CH3Cl* → CH3* + Cl* on Al/Rh-terminated RhAl(110)
functional: RPBE//rev-vdW-DF2
E_TS − E_IS, with the adsorbed reactant as initial state: 0.79 eV
transition-state energy relative to the gas-phase reactant: 0.88 eV

reduced-density amorphous InGaZnO4 (ρ = 5.53 g cm⁻³), O atom (bonded to 1 Ga and 2 Zn; 2.83 Å from the defect) at an O vacancy holding one H (charge +1; as H on metal; the missing O was bonded to 2 In and 1 Ga; nearest metals Ga at 2.0 Å, In at 2.1 Å, In at 2.7 Å, Ga at 3.0 Å and Zn at 3.3 Å)
functional: LAK on r2SCAN geometries
remark: such values missed their lab check; a learned potential made the glass
¹⁷O NMR quadrupolar coupling parameter C_Q: 4.67 MHz

4H-silicon carbide in P63mc, No. 186, complex formed by substitutional Cl on the C site and substitutional N on the C site, 4H polytype, +2 charge state, C site with 4 Si neighbors at 1.88–1.90 Å
functional: r2SCAN
remark: such values missed their lab check
initial-state shift in C 1s core-electron binding energy (ΔCEBE) from its perfect-crystal value, for a single atom 2.6 Å from the defect center: 0.87 eV
initial-state shift in C 1s core-electron binding energy (ΔCEBE) from its perfect-crystal value, for a single atom 2.7 Å from the defect center: 0.88 eV
initial-state shift in C 1s core-electron binding energy (ΔCEBE) from its perfect-crystal value, for a single atom 3.2 Å from the defect center: 1.04 eV
initial-state C 1s core-level binding-energy shift relative to the perfect crystal (single atom 3.4 Å from the defect center, lower value of the 2 inequivalent sites at that distance): 0.54 eV
C 1s BE(defective) − BE(pristine), initial state only, single atom, higher-valued of 2 kinds of site at 3.4 Å from the defect centre: 1.05 eV
initial-state shift in C 1s core-electron binding energy (ΔCEBE) from its perfect-crystal value, for a single atom 3.5 Å from the defect center: 0.81 eV

Pd in Fm-3m, interstitial O, most stable site, O next to 4 Pd, O taken from O2 gas
functional: RPBE on rescaled r2SCAN geometries
remark: the same calculation in r2SCAN missed its lab check on heats of solution; run without spin, though r2SCAN would give the crystal moments
heat of solution without zero-point correction: 0.95 eV
solution energy including r2SCAN zero-point energy: 0.99 eV

HfO2/SiO2 bilayer on (001)-oriented Si0.75Ge0.25 epitaxially strained to the Si lattice, Si atom (bonded to 3 Si at 2.34 to 2.35 Å and 1 Ge at 2.41 Å; 2.4 Å from the defect's centre; 6.0 Å into the Si0.75Ge0.25 from the Si0.75Ge0.25/SiO2 interface at the channel's lower face) at interstitial H (charge -1; 7.5 Å into the Si0.75Ge0.25 from the Si0.75Ge0.25/SiO2 interface at the channel's lower face) in a stack
functional: HSE06 ΔSCF
remark: atoms' shifts narrowly missed their lab check; one small model of the interface; the alloy is an ordered stand-in; the frozen core made Si's shifts 12% too large in test molecules
Si 2p XPS chemical shift relative to the average binding energy inside defect-free Si0.75Ge0.25: -0.29 eV

α-quartz SiO2(0001) with 9.7 F per nm², recoil ejection of O from the surface, kick along the outward normal to the O atom, which has 2 O-Si bonds to the surface and lies 1.87 Å below the highest atom, 1.44 nm² cell at 0 K, one trajectory after a recoil of 12.62 eV
functional: r2SCAN molecular dynamics
ΔE_pot at 69.94 fs: 10.46 eV
ΔE_pot at 90.94 fs: 10.44 eV
ΔE_pot at 114.94 fs: 10.30 eV

the Σ77 (645)[11-2] symmetric tilt grain boundary in fcc Ir
functional: RPBE
remark: not checked against measurements
ideal work of separation: 3.26 J m⁻²

gaseous La(OMe), name: methoxolanthanum
functional: ωB97M-V without VV10//ωB97X-D3(BJ)
permanent electric dipole moment: 0.44 D

gallium arsenide in F-43m, No. 216, intrinsic SF on (111), at a hole carrier density n_h of 10×10^20 cm^-3
functional: LDA on r2SCAN geometries
remark: not checked against measurements
fault energy per unit area: 49.2 mJ/m²

gas-phase dissociative ionization e⁻ + InMe2(OMe) → InMe(OMe)⁺ + CH3 + 2 e⁻
functional: ωB97M-V//ωB97X-D3(BJ)
remark: not checked against measurements
0 K thermochemical limit for the reaction: 9.24 eV

titanium nitride in Fm-3m, No. 225, interstitial Li diffusion
functional: r2SCAN
net atomic charge of Li from Bader analysis, lowest-energy state: 0.79 e
magnetic moment of Li in the lowest-energy state: 0.0 Bohr magnetons
defect relaxation volume in the ground state: 8.1 Å^3
shortest Li-N distance in the lowest-energy state: 1.82 Å
shortest Li-Ti distance in the lowest-energy state: 2.09 Å

Cu(100), with half a layer of Cl in fourfold hollows (c(2×2)), reaction SiMe3(NMe2) → C5H14NSi* + H* (by C-H scission, on the surface's metal atoms; SiMe3(NMe2) = (dimethylamino)trimethylsilane), 1.01 nm² cell
functional: r2SCAN+rVV10
Bader charge on the reacting C atom in the transition state: 0.60 e
Bader charge on the reacting H atom in the transition state: -0.24 e

cubic boron nitride, substitutional C on the B site, q = -1, C relaxed off-site, no electron–phonon scattering, defect density 1e20 cm⁻³
functional: PBEsol (partly with r2SCAN force constants) + T-matrix and Boltzmann transport
remark: the same calculation in r2SCAN missed its lab check on dopants that give free carriers; the defect's scattering is probably a little low
phonon thermal conductivity degradation (T = 300 K): 47 %
increase in thermal resistivity at 300 K: 1.0 m K/kW

RuAl(110) (clean surface), Al atom (bonded to 3 C, and to 2 Ru and Al of the surface) of intact adsorbed AlMe3, adsorbed at an areal density of 1.00/nm²
functional: r2SCAN on r2SCAN+rVV10 geometries
ground-state partial charge on Al from Bader analysis: 2.15 e
Al Bader charge (core-hole state, incl. hole charge): 1.46 e
ΔN_Bader of the adsorbate (core-hole state minus ground state, overestimates charge transfer): 1.35

reaction Ru(acac)3* + O* → Ru(acac)2* + CH3C(O)2CHC(CH3)O* on Ru(0001), acac: acetylacetonate
functional: rev-vdW-DF2
remark: this method puts whole depositions too far uphill; an adsorbed state has a lower form, perhaps behind a barrier
surface reaction energy ΔE, each adsorbate in its own cell: -0.74 eV

formation of RhH(SiH3)(acac) from Rh(acac) and SiH4 via gas-phase oxidative addition, acac: acetylacetonate
functional: PBE0-D3(BJ)//ωB97X-D3(BJ)
remark: the same calculation in ωB97M-V missed its lab check on transition metals' reaction enthalpies; a ground state's spin is unsure; the bond is only partly broken in the product
Δ_rH(298 K): -198.9 kJ mol⁻¹

gas-phase EI fragmentation pathway SnF2I + e⁻ → SnFI + F⁺ + 2e⁻
functional: ωB97M-V//ωB97X-D3(BJ)
remark: not checked against measurements
0 K thermochemical limit for the reaction: 20.40 eV

MgAl2 in I41/amd, No. 141, at the r2SCAN equilibrium geometry
functional: HSE06 + Boltzmann transport with a constant mean free path
remark: the same calculation in r2SCAN missed its lab check
apparent charge-carrier density from the modulus of the mean Hall constant at 295 K: 37.3 ×10²² cm⁻³
μ_Hall/ℓ (T = 295 K, MFP ℓ in nm): 0.221 cm² V⁻¹ s⁻¹

monoclinic hafnium oxide in P21/c, No. 14, complex formed by substitutional Mg on the Hf site and substitutional N on the O site, charge state 0, 3-fold coordinated O site, C1 symmetry
functional: HSE06 at r2SCAN's lattice
N–O bond length at the defect: 1.364 Å

amorphous mixed oxide of indium, gallium and zinc in the atomic proportions 10:1:1, In atom (neighbours O at 2.08, 2.14, 2.16, 2.24, 2.26 and 2.29 Å; nearest metal Ga at 2.99 Å; 2.6 Å from the defect) at interstitial H (charge +1; as a hydroxyl; nearest metals In at 2.6 Å, In at 2.7 Å, In at 2.7 Å, Ga at 2.9 Å and In at 3.0 Å)
functional: r2SCAN
remark: such values missed their lab check, which had only other elements; a learned potential made the glass
¹¹⁵In C_Q: -259 MHz
asymmetry η_Q of the quadrupole coupling tensor: 0.53

the first intermediate in the aqueous cleavage of the Si-N bond of SiH(NH2)2-NHSiH3 (a cluster model of hydrogen-rich nitride or polysilazane) by HF, 3 further explicit waters, etchant at 1 mol/L, associative path; at this point: adduct
functional: B3LYP-D4/C-PCM
Si-N bond distance (bond to the leaving group): 1.735 Å
silicon–fluorine distance in the new bond: 1.731 Å
angle between the newly formed bond and the leaving-group bond: 91 degrees

SiH4 on GaN(0001) covered by F at three-quarters of a monolayer, counted per top Ga atom, coverage 0.95 × 10¹⁴ cm⁻², molecular state
functional: r2SCAN+rVV10
remark: the slab has an unscreened polarization field; at best metastable, as a reacted form is lower in r2SCAN+rVV10; a bond of the surface opens
min. d(H–Ga), adsorbate H to surface Ga: 1.76 Å
largest Δr(Si–H) upon adsorption: 0.067 Å

monolayer of NbOCl2 isostructural with NbOI2, subjected to +4% biaxial strain, after structural optimization of a polar input geometry
functional: r2SCAN+rVV10
remark: this method missed its lab check
polar displacement of the metals along the metal-oxygen chain axis: 0.235 Å

the gas-phase dissociation GeBr3 → GeBr2 + Br
functional: PBE0-D3(BJ)//ωB97X-D3(BJ)
remark: not checked against measurements
bond strength (BDE, 0 K): 1.61 eV